* PbNiBiF (space group P4/nmm, tetragonal), +1.5% uniaxial strain parallel to [001]: OFR2 spectral reflectance at 589 nm 48.82 %, real part of the complex refractive index at 589 nm 2.923, k at 589 nm 2.730, real part of the complex refractive index at 193 nm 1.101, k at 193 nm 1.844
* antifluorite dimagnesium germanide (space group Fm-3m, cubic), +2% uniaxial strain parallel to [001]: PBEsol+D3(BJ) spectral reflectance at 589 nm 52.35 %, real part of the complex refractive index at 589 nm 5.894, k at 589 nm 1.398, real part of the complex refractive index at 193 nm 0.439, k at 193 nm 2.119 [measured: unstrained Mg2Ge (Fm-3m): refractive index 3.9 (at 550 nm, approximate value)]